Relaxed structures from a DFT study of N on Si's site near the interface of pseudomorphic Si0.75Ge0.25 on Si(001)

They can include metastable forms and reference structures, such as a clean host or a free molecule. Learned potentials proposed many of the starting structures, and made any amorphous part.

A periodic cell (Ge30NSi209, net moment 1 μB), relaxed in r2SCAN:
240
Lattice="12.174 0 0 0 12.174 0 0 0 32.9198" pbc="T T T"
Si 7.913 0.602 0.688
Si 11.561 1.857 0.692
Si 3.035 3.037 0.709
Si 6.678 4.29 0.69
Ge 10.342 5.477 0.715
Si 1.828 6.688 0.708
Si 5.47 7.93 0.706
Ge 9.12 9.137 0.713
Ge 0.627 10.312 0.69
Si 4.268 11.569 0.714
Ge 0.013 0.027 2.089
Si 3.659 1.218 2.082
Ge 7.309 2.445 2.086
Si 10.968 3.634 2.109
Si 2.407 4.853 2.065
Si 6.106 6.11 2.058
Si 9.749 7.309 2.122
Si 1.23 8.482 2.11
Si 4.857 9.741 2.09
Si 8.472 10.979 2.09
Ge 4.252 5.492 3.446
Si 7.912 6.705 3.445
Si 1.866 0.605 3.472
Si 5.471 1.794 3.467
Si 9.164 3.025 3.483
Si 0.606 4.27 3.467
Si 11.582 7.889 3.481
Si 3.042 9.13 3.472
Si 6.672 10.348 3.468
Ge 10.309 11.563 3.501
Si 7.296 8.508 4.802
Si 10.975 9.703 4.836
Si 2.469 10.967 4.832
Si 6.092 12.171 4.848
Si 9.724 1.237 4.9
Ge 1.217 2.427 4.878
Ge 4.874 3.62 4.887
Ge 8.535 4.871 4.864
Si 0.007 6.07 4.865
Si 3.615 7.312 4.851
Si 7.894 0.628 6.234
Si 1.827 6.668 6.237
Ge 5.483 7.869 6.222
Ge 9.138 9.069 6.212
Ge 0.624 10.353 6.231
Si 4.267 11.601 6.212
Si 11.542 1.812 6.278
Si 3.039 3.034 6.298
Si 6.713 4.24 6.278
Si 10.387 5.452 6.264
Si 3.669 1.206 7.638
Si 7.313 2.424 7.637
Si 2.434 4.86 7.64
Si 6.083 6.035 7.647
Si 9.726 7.237 7.631
Si 1.214 8.484 7.595
Ge 4.889 9.772 7.615
Ge 8.543 10.961 7.626
Si 0.006 0.011 7.652
Si 10.968 3.634 7.65
Si 1.842 0.606 9.002
Si 5.494 1.826 9.005
Si 9.14 3.009 9.012
Si 0.621 4.243 9.021
Si 4.265 5.415 9.015
Si 7.911 6.635 8.993
Ge 11.562 7.896 9.015
Ge 3.013 9.123 9.013
Si 6.719 10.338 9.02
Si 10.385 11.553 9.034
Ge 6.14 0.001 10.415
Si 9.744 1.184 10.385
Si 1.259 2.422 10.378
Si 4.869 3.606 10.411
Si 8.502 4.825 10.365
Si 0.031 6.057 10.399
Ge 3.666 7.248 10.424
Ge 7.323 8.489 10.399
Si 10.963 9.741 10.426
Si 2.387 10.963 10.391
Si 7.988 0.591 11.831
Ge 11.601 1.757 11.766
Si 3.045 2.996 11.795
Si 6.706 4.224 11.756
Ge 10.33 5.49 11.756
Si 1.816 6.649 11.807
Si 5.504 7.853 11.812
Si 9.152 9.14 11.801
Si 0.618 10.315 11.788
Ge 4.23 11.553 11.783
Si 7.336 2.429 13.143
Si 1.249 8.499 13.148
Si 3.598 1.175 13.21
Ge 10.961 3.626 13.18
Si 2.457 4.83 13.151
Si 6.119 6.031 13.152
Si 9.712 7.322 13.167
Ge 4.883 9.692 13.206
Si 8.581 10.933 13.215
Si 0.022 12.096 13.197
Ge 5.486 1.804 14.534
Si 0.66 4.208 14.515
Si 4.288 5.433 14.505
Si 7.911 6.685 14.54
Ge 11.569 7.927 14.545
Si 1.81 0.475 14.607
Si 9.106 3.051 14.556
Si 3.025 9.077 14.582
Si 6.742 10.34 14.563
Si 10.422 11.497 14.611
Ge 9.727 1.197 15.929
Ge 1.235 2.381 15.928
Si 4.889 3.659 15.922
Si 8.533 4.88 15.922
Ge 0.032 6.027 15.913
Si 3.693 7.245 15.876
Si 7.308 8.508 15.915
Si 6.089 12.133 15.931
Si 2.388 10.819 16.043
Si 11.037 9.703 16.065
Si 1.927 6.566 17.211
Si 7.874 0.589 17.312
Si 11.563 1.81 17.323
Si 3.091 3.016 17.288
Si 6.708 4.276 17.28
Si 10.353 5.472 17.301
Si 5.47 7.909 17.266
Si 9.119 9.126 17.284
Si 4.251 11.537 17.273
Si 0.661 10.163 17.62
Si 3.65 1.19 18.647
Si 7.297 2.444 18.645
Si 2.486 4.835 18.643
Si 6.143 6.118 18.638
Si 9.892 7.371 18.635
Si 4.697 9.684 18.628
Si 10.967 3.654 18.663
Si 8.451 10.93 18.661
Si 12.147 12.159 18.689
N 1.055 8.979 18.977
Si 11.832 8.165 19.86
Si 2.667 9.16 19.854
Si 1.799 0.652 20.02
Si 5.465 1.841 20.003
Si 9.122 3.068 20.007
Si 0.629 4.308 19.994
Si 4.289 5.515 19.993
Si 8.003 6.753 19.986
Si 6.575 10.323 19.992
Si 10.285 11.59 20.023
Si 3.531 7.371 21.247
Si 8.53 4.911 21.348
Si 0.063 6.224 21.25
Si 7.283 8.54 21.347
Si 2.388 10.979 21.347
Si 6.062 0.008 21.355
Si 9.713 1.25 21.374
Si 1.21 2.487 21.369
Si 4.868 3.682 21.358
Si 10.955 9.777 21.353
Si 10.384 5.57 22.638
Si 5.401 7.955 22.637
Si 7.888 0.627 22.719
Si 11.554 1.864 22.717
Si 3.041 3.077 22.722
Si 6.696 4.295 22.708
Si 1.822 6.722 22.718
Si 9.116 9.153 22.7
Si 0.581 10.4 22.736
Si 4.232 11.575 22.702
Si 10.962 3.726 24.034
Si 6.037 6.131 24.03
Si 12.157 0.047 24.096
Si 3.635 1.236 24.068
Si 7.291 2.464 24.07
Si 2.426 4.898 24.081
Si 9.73 7.334 24.058
Si 1.203 8.556 24.072
Si 4.853 9.757 24.059
Si 8.518 10.98 24.072
Si 1.817 0.641 25.445
Si 5.465 1.846 25.428
Si 9.131 3.09 25.405
Si 0.598 4.292 25.434
Si 4.251 5.505 25.433
Si 7.884 6.725 25.398
Si 11.551 7.941 25.432
Si 3.032 9.155 25.432
Si 6.684 10.362 25.422
Si 10.333 11.597 25.445
Si 6.077 0.017 26.787
Si 9.731 1.262 26.788
Si 1.207 2.467 26.802
Si 4.857 3.672 26.791
Si 8.496 4.899 26.774
Si 12.16 6.115 26.797
Si 3.641 7.329 26.794
Si 7.297 8.54 26.785
Si 10.948 9.765 26.799
Si 2.428 10.981 26.797
Si 7.903 0.634 28.148
Si 10.326 5.497 28.147
Si 11.557 1.851 28.162
Si 3.037 3.068 28.16
Si 6.684 4.275 28.153
Si 1.817 6.718 28.158
Si 5.473 7.928 28.15
Si 9.121 9.149 28.155
Si 0.604 10.368 28.159
Si 4.255 11.585 28.159
Si 12.171 0.02 29.519
Si 3.646 1.238 29.523
Si 7.29 2.449 29.521
Si 10.942 3.675 29.524
Si 2.429 4.893 29.522
Si 6.072 6.099 29.516
Si 9.725 7.318 29.515
Si 1.215 8.542 29.523
Si 4.869 9.752 29.513
Si 8.515 10.981 29.515
Si 1.823 0.622 30.887
Si 5.469 1.84 30.895
Si 9.117 3.05 30.885
Si 0.606 4.278 30.883
Si 4.252 5.493 30.892
Si 7.897 6.706 30.877
Si 11.557 7.918 30.872
Si 3.051 9.137 30.883
Si 6.689 10.364 30.879
Si 10.346 11.584 30.878
Si 1.214 2.448 32.25
Si 8.491 4.875 32.236
Si 0.014 6.107 32.244
Si 7.273 8.526 32.237
Si 10.949 9.744 32.218
Si 2.469 10.97 32.237
Si 6.083 0.007 32.255
Si 9.738 1.227 32.255
Si 4.853 3.664 32.26
Si 3.647 7.315 32.264

A periodic cell (Ge30NSi209, charge +1), relaxed in r2SCAN:
240
Lattice="12.174 0 0 0 12.174 0 0 0 32.9198" pbc="T T T"
Si 7.913 0.6 0.688
Si 11.562 1.854 0.691
Si 3.036 3.034 0.709
Si 6.679 4.288 0.69
Ge 10.342 5.475 0.714
Si 1.828 6.686 0.708
Si 5.469 7.928 0.705
Ge 9.119 9.135 0.713
Ge 0.626 10.31 0.69
Si 4.268 11.567 0.715
Ge 0.01 0.027 2.09
Si 3.657 1.218 2.083
Ge 7.308 2.445 2.086
Si 10.967 3.633 2.108
Si 2.406 4.852 2.064
Si 6.105 6.111 2.059
Si 9.749 7.309 2.122
Si 1.228 8.482 2.111
Si 4.856 9.74 2.09
Si 8.47 10.978 2.091
Ge 4.249 5.497 3.444
Si 7.91 6.711 3.446
Si 1.861 0.611 3.474
Si 5.468 1.798 3.468
Si 9.161 3.03 3.483
Si 0.602 4.275 3.466
Si 11.579 7.895 3.482
Si 3.039 9.136 3.472
Si 6.669 10.353 3.469
Ge 10.304 11.569 3.502
Si 7.294 8.517 4.805
Si 10.972 9.711 4.838
Si 2.465 10.975 4.834
Si 6.087 0.004 4.85
Si 9.719 1.244 4.903
Ge 1.209 2.435 4.88
Ge 4.869 3.627 4.886
Ge 8.531 4.878 4.864
Si 0.003 6.077 4.866
Si 3.611 7.319 4.85
Si 7.886 0.641 6.238
Si 1.822 6.681 6.237
Ge 5.478 7.88 6.22
Ge 9.135 9.084 6.219
Ge 0.618 10.369 6.234
Si 4.26 11.615 6.215
Si 11.532 1.828 6.284
Si 3.032 3.046 6.297
Si 6.707 4.251 6.277
Si 10.381 5.464 6.265
Si 3.66 1.224 7.641
Si 7.303 2.439 7.64
Si 2.427 4.874 7.639
Si 6.077 6.048 7.646
Si 9.721 7.249 7.633
Si 1.208 8.499 7.594
Ge 4.883 9.785 7.613
Ge 8.541 10.981 7.635
Si 0 0.03 7.657
Si 10.953 3.651 7.66
Si 1.833 0.631 9.009
Si 5.482 1.85 9.009
Si 9.12 3.033 9.025
Si 0.613 4.263 9.021
Si 4.257 5.433 9.013
Si 7.904 6.648 8.993
Ge 11.555 7.916 9.015
Ge 3.007 9.141 9.012
Si 6.711 10.354 9.018
Si 10.38 11.584 9.048
Ge 6.133 0.021 10.407
Si 9.742 1.223 10.405
Si 1.253 2.452 10.388
Si 4.857 3.633 10.418
Si 8.472 4.846 10.384
Si 0.024 6.077 10.399
Ge 3.656 7.266 10.421
Ge 7.314 8.503 10.394
Si 10.956 9.763 10.426
Si 2.381 10.984 10.388
Ge 10.319 5.506 11.75
Si 7.971 0.618 11.827
Ge 11.6 1.815 11.794
Si 3.035 3.035 11.807
Si 6.669 4.263 11.792
Si 1.807 6.672 11.808
Si 5.495 7.871 11.807
Si 9.141 9.16 11.793
Si 0.611 10.343 11.785
Ge 4.224 11.579 11.778
Si 7.323 2.452 13.146
Si 9.689 7.331 13.147
Si 1.24 8.524 13.141
Si 3.601 1.208 13.199
Ge 10.969 3.692 13.228
Si 2.443 4.869 13.178
Si 6.061 6.076 13.203
Ge 4.888 9.714 13.189
Si 8.565 10.955 13.201
Si 0.017 12.13 13.191
Ge 5.473 1.838 14.543
Si 7.901 6.696 14.536
Ge 11.548 7.936 14.512
Si 1.807 0.534 14.587
Si 9.099 3.064 14.555
Si 0.669 4.295 14.589
Si 4.214 5.505 14.593
Si 3.028 9.113 14.558
Si 6.736 10.361 14.559
Si 10.406 11.527 14.585
Ge 9.724 1.205 15.925
Ge 1.231 2.417 15.939
Si 4.868 3.695 15.937
Si 8.514 4.882 15.913
Si 7.314 8.522 15.9
Si 6.085 12.158 15.926
Ge 0.037 6.143 16.011
Si 3.601 7.355 15.991
Si 11.004 9.706 16.005
Si 2.418 10.87 15.986
Si 7.877 0.588 17.308
Si 11.581 1.751 17.315
Si 3.052 3.128 17.303
Si 6.702 4.281 17.284
Si 10.338 5.429 17.294
Si 5.487 7.934 17.265
Si 9.127 9.112 17.277
Si 4.244 11.59 17.273
Si 1.773 6.961 17.499
Si 0.691 10.098 17.471
Si 3.636 1.259 18.643
Si 7.298 2.44 18.641
Si 6.133 6.122 18.637
Si 9.85 7.316 18.614
N 1.227 8.527 18.649
Si 4.761 9.723 18.61
Si 8.47 10.921 18.646
Si 10.975 3.605 18.66
Si 2.431 4.979 18.683
Si 0.013 12.063 18.678
Si 11.826 7.995 19.809
Si 2.789 9.051 19.811
Si 1.815 0.616 20.001
Si 5.473 1.829 20.001
Si 9.129 3.037 20.003
Si 0.625 4.259 20.005
Si 4.303 5.492 20.008
Si 7.987 6.723 19.997
Si 6.617 10.319 20
Si 10.31 11.551 20.003
Si 8.534 4.878 21.348
Si 0.061 6.143 21.285
Si 3.584 7.322 21.285
Si 7.302 8.521 21.348
Si 11.026 9.722 21.283
Si 2.379 10.906 21.283
Si 6.074 12.166 21.349
Si 9.73 1.213 21.362
Si 1.218 2.436 21.367
Si 4.877 3.653 21.363
Si 7.905 0.599 22.712
Si 11.559 1.832 22.715
Si 3.047 3.042 22.717
Si 6.704 4.267 22.711
Si 10.373 5.531 22.66
Si 1.834 6.693 22.72
Si 5.44 7.935 22.665
Si 9.168 9.108 22.662
Si 0.602 10.356 22.717
Si 4.236 11.517 22.663
Si 3.637 1.186 24.041
Si 10.969 3.687 24.041
Si 6.057 6.1 24.041
Si 8.552 10.943 24.043
Si 12.17 0.009 24.078
Si 7.305 2.433 24.067
Si 2.435 4.864 24.079
Si 9.742 7.31 24.062
Si 1.216 8.525 24.072
Si 4.866 9.735 24.062
Si 1.826 0.61 25.434
Si 5.47 1.807 25.409
Si 9.136 3.063 25.41
Si 0.605 4.268 25.434
Si 4.259 5.478 25.432
Si 7.897 6.705 25.406
Si 11.563 7.919 25.434
Si 3.043 9.131 25.433
Si 6.711 10.338 25.406
Si 10.348 11.569 25.435
Si 9.743 1.234 26.784
Si 1.216 2.439 26.794
Si 4.864 3.638 26.779
Si 8.507 4.876 26.777
Si 12.168 6.092 26.798
Si 3.649 7.304 26.793
Si 7.305 8.521 26.785
Si 10.957 9.744 26.798
Si 2.436 10.958 26.795
Si 6.095 12.166 26.776
Si 7.912 0.616 28.145
Si 6.687 4.253 28.145
Si 10.334 5.48 28.149
Si 5.478 7.912 28.149
Si 11.566 1.832 28.158
Si 3.044 3.047 28.155
Si 1.824 6.7 28.158
Si 9.127 9.134 28.155
Si 0.611 10.351 28.159
Si 4.267 11.565 28.151
Si 0.003 0.004 29.519
Si 3.655 1.22 29.518
Si 7.297 2.433 29.518
Si 10.95 3.658 29.522
Si 2.434 4.874 29.518
Si 6.076 6.081 29.511
Si 9.729 7.303 29.515
Si 1.219 8.526 29.523
Si 4.873 9.736 29.512
Si 8.521 10.966 29.515
Si 1.829 0.611 30.884
Si 5.473 1.829 30.892
Si 9.121 3.041 30.883
Si 0.611 4.267 30.882
Si 4.255 5.482 30.89
Si 7.898 6.695 30.874
Si 11.56 7.909 30.872
Si 3.053 9.128 30.883
Si 6.692 10.354 30.878
Si 10.349 11.574 30.878
Si 1.218 2.439 32.248
Si 8.493 4.867 32.234
Si 0.016 6.098 32.242
Si 7.274 8.517 32.235
Si 10.95 9.737 32.218
Si 2.471 10.962 32.237
Si 6.085 -0.001 32.254
Si 9.74 1.219 32.255
Si 4.856 3.655 32.259
Si 3.649 7.306 32.263

A periodic cell (Ge30NSi209, charge +1), relaxed in r2SCAN:
240
Lattice="12.174 0 0 0 12.174 0 0 0 32.9198" pbc="T T T"
Si 7.922 0.599 0.686
Si 11.571 1.854 0.692
Si 3.048 3.032 0.71
Si 6.689 4.287 0.688
Ge 10.35 5.476 0.714
Si 1.837 6.685 0.708
Si 5.478 7.927 0.703
Ge 9.127 9.135 0.711
Ge 0.636 10.31 0.691
Si 4.277 11.566 0.714
Ge 0.015 0.026 2.091
Si 3.662 1.216 2.085
Ge 7.313 2.444 2.084
Si 10.97 3.634 2.108
Si 2.411 4.851 2.064
Si 6.11 6.111 2.057
Si 9.753 7.311 2.122
Si 1.233 8.482 2.111
Si 4.86 9.739 2.089
Si 8.475 10.978 2.09
Ge 4.252 5.5 3.443
Si 7.913 6.714 3.445
Si 1.863 0.614 3.474
Si 5.472 1.8 3.468
Si 9.163 3.032 3.482
Si 0.604 4.279 3.465
Si 11.581 7.899 3.483
Si 3.042 9.14 3.472
Si 6.672 10.355 3.469
Ge 10.307 11.571 3.502
Si 3.608 7.322 4.849
Si 7.291 8.52 4.805
Si 10.969 9.715 4.84
Si 2.463 10.979 4.834
Si 6.085 0.006 4.851
Si 9.716 1.247 4.903
Ge 1.203 2.44 4.878
Ge 4.867 3.629 4.884
Ge 8.528 4.88 4.863
Si 0 6.081 4.866
Si 7.883 0.645 6.239
Si 1.818 6.688 6.237
Ge 5.473 7.884 6.22
Ge 9.131 9.088 6.219
Ge 0.614 10.377 6.235
Si 4.256 11.621 6.215
Si 11.525 1.836 6.285
Si 3.026 3.054 6.292
Si 6.703 4.256 6.276
Si 10.376 5.471 6.264
Si 3.647 1.233 7.635
Si 7.292 2.444 7.64
Si 2.42 4.88 7.636
Si 6.064 6.051 7.645
Si 9.71 7.254 7.634
Si 1.199 8.507 7.594
Ge 4.872 9.788 7.612
Ge 8.529 10.984 7.636
Si 12.165 0.04 7.658
Si 10.942 3.66 7.661
Si 1.824 0.641 9.009
Si 5.464 1.862 9.003
Si 9.107 3.044 9.028
Si 0.606 4.271 9.017
Si 4.246 5.439 9.016
Si 7.889 6.655 8.994
Ge 11.544 7.926 9.014
Ge 2.995 9.151 9.014
Si 6.696 10.36 9.02
Si 10.368 11.59 9.043
Ge 6.094 0.032 10.396
Si 9.718 1.229 10.399
Si 1.247 2.467 10.388
Si 4.842 3.638 10.422
Si 8.44 4.855 10.39
Si 0.016 6.086 10.391
Ge 3.639 7.273 10.421
Ge 7.287 8.503 10.397
Si 10.94 9.773 10.426
Si 2.363 10.995 10.389
Ge 10.311 5.513 11.736
Si 7.926 0.644 11.803
Ge 11.595 1.802 11.777
Si 3.028 3.042 11.82
Si 6.636 4.286 11.816
Si 1.793 6.68 11.812
Si 5.468 7.883 11.821
Si 9.118 9.174 11.787
Si 0.592 10.355 11.787
Ge 4.195 11.589 11.786
Si 9.66 7.327 13.125
Si 1.223 8.535 13.138
Si 3.568 1.21 13.22
Si 7.284 2.463 13.152
Ge 10.918 3.678 13.192
Si 2.437 4.883 13.182
Si 6.003 6.097 13.237
Ge 4.84 9.722 13.2
Si 8.497 10.983 13.159
Si 0.002 12.14 13.202
Si 0.657 4.239 14.544
Si 7.887 6.705 14.529
Ge 11.537 7.945 14.51
Si 6.692 10.379 14.548
Si 10.323 11.561 14.518
Si 1.79 0.517 14.631
Ge 5.439 1.851 14.562
Si 9.074 3.066 14.556
Si 2.986 9.131 14.59
Si 4.152 5.562 14.674
Ge 9.7 1.213 15.921
Si 8.495 4.889 15.899
Ge 12.111 6.048 15.88
Si 7.275 8.531 15.868
Si 10.875 9.756 15.905
Si 6.042 12.162 15.94
Ge 1.224 2.422 15.96
Si 4.84 3.72 15.951
Si 3.469 7.421 16.108
Si 2.339 10.842 16.051
Si 7.857 0.592 17.308
Si 11.56 1.754 17.322
Si 3.022 3.215 17.343
Si 6.688 4.289 17.294
Si 10.327 5.43 17.314
Si 5.483 7.95 17.256
Si 9.071 9.116 17.253
Si 4.212 11.581 17.307
Si 0.469 10.059 17.409
Si 2.085 7.546 18.167
N 0.549 8.479 18.3
Si 3.63 1.295 18.644
Si 7.295 2.446 18.645
Si 6.069 6.117 18.639
Si 9.688 7.291 18.605
Si 4.977 9.779 18.642
Si 8.541 10.954 18.641
Si 10.963 3.604 18.666
Si 2.352 5.126 18.698
Si 0.011 12.062 18.654
Si 11.64 8.011 19.68
Si 3.22 8.919 19.89
Si 1.838 0.56 19.98
Si 5.483 1.813 20.005
Si 9.124 3.039 20.012
Si 0.613 4.266 20.012
Si 4.29 5.456 20.038
Si 7.902 6.694 20.006
Si 6.762 10.355 20.027
Si 10.348 11.579 20.012
Si 0.055 6.202 21.221
Si 2.454 10.813 21.221
Si 1.236 2.407 21.341
Si 11.019 9.712 21.259
Si 9.738 1.223 21.37
Si 4.898 3.624 21.37
Si 8.54 4.879 21.357
Si 3.771 7.264 21.426
Si 7.339 8.516 21.373
Si 6.105 12.165 21.361
Si 10.406 5.546 22.641
Si 4.254 11.492 22.649
Si 7.925 0.601 22.728
Si 11.582 1.828 22.706
Si 3.056 3.021 22.708
Si 6.726 4.255 22.727
Si 1.859 6.705 22.68
Si 9.203 9.106 22.673
Si 0.645 10.319 22.654
Si 5.559 7.901 22.779
Si 3.659 1.166 24.032
Si 10.993 3.693 24.025
Si 8.568 10.935 24.047
Si 0.031 12.154 24.035
Si 7.327 2.428 24.083
Si 2.445 4.866 24.05
Si 6.132 6.064 24.11
Si 9.773 7.304 24.069
Si 1.242 8.517 24.056
Si 4.895 9.734 24.082
Si 1.843 0.591 25.416
Si 5.484 1.798 25.41
Si 9.17 3.061 25.409
Si 0.63 4.263 25.423
Si 4.272 5.468 25.426
Si 7.96 6.684 25.449
Si 11.597 7.91 25.43
Si 3.062 9.123 25.43
Si 6.736 10.339 25.422
Si 10.385 11.556 25.415
Si 9.774 1.222 26.77
Si 1.235 2.427 26.778
Si 4.875 3.63 26.777
Si 8.552 4.857 26.804
Si 0.02 6.084 26.796
Si 3.667 7.295 26.79
Si 7.329 8.515 26.794
Si 10.98 9.736 26.792
Si 2.453 10.95 26.791
Si 6.114 12.164 26.785
Si 7.939 0.614 28.139
Si 6.705 4.246 28.143
Si 5.496 7.904 28.147
Si 11.589 1.825 28.152
Si 3.057 3.035 28.15
Si 10.372 5.47 28.165
Si 1.845 6.693 28.159
Si 9.152 9.131 28.157
Si 0.63 10.345 28.157
Si 4.282 11.558 28.15
Si 0.02 -0.001 29.517
Si 3.668 1.213 29.517
Si 7.315 2.428 29.515
Si 10.976 3.646 29.529
Si 2.45 4.864 29.517
Si 6.092 6.074 29.509
Si 9.749 7.299 29.517
Si 1.235 8.52 29.521
Si 4.887 9.729 29.51
Si 8.539 10.964 29.514
Si 1.843 0.606 30.885
Si 5.489 1.824 30.889
Si 9.138 3.038 30.882
Si 0.631 4.26 30.887
Si 4.269 5.475 30.887
Si 7.914 6.692 30.871
Si 11.577 7.907 30.874
Si 3.068 9.123 30.882
Si 6.707 10.351 30.874
Si 10.365 11.573 30.878
Si 8.505 4.865 32.233
Si 0.028 6.095 32.243
Si 7.285 8.515 32.233
Si 10.962 9.735 32.218
Si 2.482 10.958 32.237
Si 9.75 1.217 32.255
Si 1.231 2.433 32.252
Si 4.868 3.651 32.257
Si 3.659 7.301 32.261
Si 6.095 12.169 32.252
